Calculated properties

crystal & space group & case & method & remark & d(O–Si) for the 2 closest Si neighboring O or its starting site [angstrom] & oxygen–silicon separation for the 3rd to 4th closest Si atoms in the combined coordination environment of O and its starting site [angstrom] \\
\hline
zinc-blende GeSi & F-43m & O on Ge's site, ordered model, charge -1, 1 unpaired electron, O relaxed off the site, like an interstitial beside a vacancy & PBEsol & from a small supercell, whose images affect the defect strongly & 1.68 & 3.04 \\